First-principles data

- BaCdPF in P4/nmm, +1.5% biaxial strain in the (001) plane: MACE-MPA-0 (machine-learned potential) strain-induced change in total energy 2.592 meV/atom, ⟨σ∥⟩ (tension positive) 1.159 GPa
- Br3Cs2I3Nb2 in Amm2, No. 38, -1% biaxial strain in the (001) plane: DFT-LDA a 5.693 Å, unit-cell parameter b 7.907 Å, unit-cell parameter c 14.23 Å, ρ 5.559 g/cm3, mean NN distance 2.856 Å, shortest Br–neighbor distance in the first coordination shell 2.670 Å
- gallium oxide (Ga2O3) in P-3m1, No. 164: r2SCAN meta-GGA ρ 5.859 g/cm3, mean NN distance 1.946 Å, a 3.003 Å, unit-cell parameter c 6.802 Å, Ga-site bond length averaged over the 7 nearest neighbours 2.187 Å; vs observed: Ga2O3 (alpha, R-3c): density 6.44 g/cm³
- HfMo2Ti in P2/m, No. 10, at 6 GPa: DFT (PBEsol) atomic volume 16.1 Å^3/atom